First-principles data

Calculations on HCHO* → CH2* + O*, Ru(0001), 1.9 chd nm⁻² precoverage (1.59 nm² cell, chd: 1,3-cyclohexadiene) with harmonic transition-state theory on r²SCAN+rVV10//rev-vdW-DF2 (remark: the same calculation in rev-vdW-DF2 missed its lab check on clean surfaces' barriers; any barrier to entering the layer is left out) yield a log10 of the reaction probability per collision from the gas (300 °C, if the layer doesn't block it) of 0.0.

With harmonic transition-state theory on rev-vdW-DF2, we obtain for the reaction Mo(CH2CHCH2)4* → Mo(CH2CHCH2)3(CH2CHCH)* + H* on Mo(110) precovered with 2.9 CH2CHCH2 per nm² (1.75 nm² cell) (remark: this method missed its lab check on clean surfaces' barriers; the layer rearranges into a higher form than its reference, and a lower one may exist; the search may have missed a lower arrangement of the layer; a lower path may have been missed; any barrier to entering the layer is left out; may be too fast, as any rise to the separated fragments isn't counted) a log10 of the reaction probability per collision from the gas (300 °C, if the layer doesn't block it) of -0.2.

Calculations on the elementary step HCOOH* → HCOO* + H* on Rh(211) precovered with 1.7 cyclopentadienyl groups per nm² (A = 1.78 nm²) with harmonic transition-state theory on r²SCAN+rVV10//rev-vdW-DF2 (remark: the same calculation in rev-vdW-DF2 missed its lab check on clean surfaces' barriers; the search may have missed a lower arrangement of the layer; any barrier to entering the layer is left out; the slab's lower magnetic state isn't used) yield a log10 of the reaction probability per collision from the gas (300 °C, if the layer doesn't block it) of 0.0.

Calculations on CH3CH(CH3)OH* → CH3C(CH3)OH* + H* on Ir(111) precovered with 2.9 PF3/nm² (A = 1.03 nm²) with harmonic transition-state theory on optB88-vdW//rev-vdW-DF2 (remark: the same calculation in rev-vdW-DF2 missed its lab check on clean surfaces' barriers; any barrier to entering the layer is left out; may be too fast, as any rise to the separated fragments isn't counted) yield a log10 of the reaction probability per collision from the gas (300 °C, if the layer doesn't block it) of -0.3.

Calculations on H2* → 2 H* on the (100) facet of CoSi, Co/Si-terminated and precovered with 8.5 Cl per nm² (A = 1.17 nm²) with harmonic transition-state theory on r²SCAN+rVV10//rev-vdW-DF2 (remark: the same calculation in rev-vdW-DF2 missed its lab check on clean surfaces' barriers; the surface itself rearranges; any barrier to entering the layer is left out; the slab's lower magnetic state isn't used) yield a log10 of the reaction probability per collision from the gas (300 °C, if the layer doesn't block it) of -1.2.

With harmonic transition-state theory on r²SCAN+rVV10//rev-vdW-DF2, we obtain for the reaction SiHCl3* → SiCl3* + H* on Ni-terminated δ-Ni2Si(100) (axes b < a < c) precovered with 5.7 CO per nm² (A = 1.05 nm²) (remark: the same calculation in rev-vdW-DF2 missed its lab check on clean surfaces' barriers; the layer rearranges into a higher form than its reference, and a lower one may exist; may be too fast, as any rise to the separated fragments isn't counted) a log10 of the reaction probability per collision from the gas (300 °C, if the layer doesn't block it) of 0.0.